Computed values

Formula & Case & Theory & Remark & Result \\
\hline
perovskite-phase SrTiO₃ with La occupying 1 of the Sr sites and Ga occupying 1 of the Ti sites in 8 formula units & one SQS supercell relaxed to zero stress, P1 symmetry, apc ≤ bpc ≤ cpc, monodomain, fixed-strain response at T = 0 K & r2SCAN+rVV10 with PBEsol's Born charges and ε∞ & this method missed its lab check; functionals disagree on how polar it is; seems to include a switch that may be irreversible; the cell is polar, so this may be a frozen ferroelectric's response; its symmetry isn't settled; omits the quantum motion that keeps real SrTiO3 non-polar & permittivity between fields of ±1 MV/cm (along c) 183; polarization induced by 1 MV/cm (along c, in the stiffer sense) 12.07 μC/cm²; energy density stored at 1 MV/cm (along c, in the stiffer sense) 4.65 J/cm³; polarization induced by 1 MV/cm (along c, in the softer sense) 20.19 μC/cm²; energy density stored at 1 MV/cm (along c, in the softer sense) 6.49 J/cm³ \\
rutile-phase TiO₂ containing 4 Ga and 4 Sb in place of Ti atoms per 8 formula units & lowest arrangement found, stress-free, space group P-421m, the ideal rutile cell's axes a ≤ b, single domain at 0 K and fixed strain & LDA & the same calculation in r2SCAN+rVV10 missed its lab check; undoped rutile TiO2 comes out much too soft & permittivity between fields of ±1 MV/cm (along b) 13.6; polarization induced by 1 MV/cm (along b) 1.12 μC/cm²; energy density stored at 1 MV/cm (along b) 0.56 J/cm³ \\
rutile-type TiO₂–SnO₂ superlattice with (100) interfaces & 3 and 1 cation planes in turn, stress-free, space group P2, the ideal rutile cell's axes, single domain at 0 K and fixed strain & r2SCAN+rVV10 with PBEsol's Born charges and ε∞ & this method missed its lab check; functionals disagree on whether it's polar; the cell is polar, so this may be a frozen ferroelectric's response; undoped rutile TiO2 comes out much too soft & permittivity between fields of ±1 MV/cm (normal to the layers) 40.6; polarization induced by 1 MV/cm (normal to the layers) 3.51 μC/cm²; energy density stored at 1 MV/cm (normal to the layers) 1.75 J/cm³ \\
anatase-type TiO₂ with Ti-site co-doping by 1 Er and 1 Ta per 8 formula units & minimum-energy configuration among those examined, no residual stress, sp. gr. P1, anatase parent-cell axes (a ≤ b), monodomain at constant strain and 0 K & PBEsol & the same calculation in r2SCAN+rVV10 missed its lab check; seems to include a switch that may be irreversible; the cell is polar, so this may be a frozen ferroelectric's response & permittivity between fields of ±1 MV/cm (along b) 100; polarization induced by 1 MV/cm (along b, in the stiffer sense) 4.99 μC/cm²; energy density stored at 1 MV/cm (along b, in the stiffer sense) 2.39 J/cm³; polarization induced by 1 MV/cm (along b, in the softer sense) 12.60 μC/cm²; energy density stored at 1 MV/cm (along b, in the softer sense) 2.57 J/cm³ \\
anatase-type TiO₂ with Ti-site co-doping by 2 Ga and 1 Mo per 16 formula units & lowest in energy of the arrangements tried, relaxed to σij = 0, P-4m2 space group, ideal anatase frame with a ≤ b, one domain, fixed-strain response at 0 K & LDA & the same calculation in r2SCAN+rVV10 missed its lab check & permittivity between fields of ±1 MV/cm (along b) 43.1; polarization induced by 1 MV/cm (along b) 3.72 μC/cm²; energy density stored at 1 MV/cm (along b) 1.86 J/cm³ \\
anatase TiO2 with 1 In for Ti and 1 F for O in 8 formula units & lowest arrangement found, stress-free, space group Cmm2, the ideal anatase cell's axes a ≤ b, single domain at 0 K and fixed strain & r2SCAN+rVV10 with PBEsol's Born charges and ε∞ & this method missed its lab check & permittivity between fields of ±1 MV/cm (along b) 71.4; polarization induced by 1 MV/cm (along b) 6.24 μC/cm²; energy density stored at 1 MV/cm (along b) 3.03 J/cm³ \\
rutile TiO₂ with 2 Ti replaced by La and 2 O by F in a supercell of 8 formula units & lowest-energy configuration found, relaxed to zero stress, space group P1, ideal rutile axes with a ≤ b, single domain at 0 K and constant strain & PBEsol & the same calculation in r2SCAN+rVV10 missed its lab check; the rutile cell is partly reconstructed; undoped rutile TiO2 comes out much too soft & permittivity between fields of ±1 MV/cm (along c) 46.3; polarization induced by 1 MV/cm (along c, in the stiffer sense) 3.96 μC/cm²; energy density stored at 1 MV/cm (along c, in the stiffer sense) 1.97 J/cm³; polarization induced by 1 MV/cm (along c, in the softer sense) 4.06 μC/cm²; energy density stored at 1 MV/cm (along c, in the softer sense) 2.04 J/cm³ \\
rutile-type TiO₂–SnO₂ superlattice with (110) interfaces & 1 and 3 cation planes in turn, stress-free, space group Pm, the ideal rutile cell's axes a ≤ b, single domain at 0 K and fixed strain & PBEsol & the same calculation in r2SCAN+rVV10 missed its lab check; undoped rutile TiO2 comes out much too soft & permittivity between fields of ±1 MV/cm (normal to the layers) 17.1; polarization induced by 1 MV/cm (normal to the layers) 1.42 μC/cm²; energy density stored at 1 MV/cm (normal to the layers) 0.71 J/cm³ \\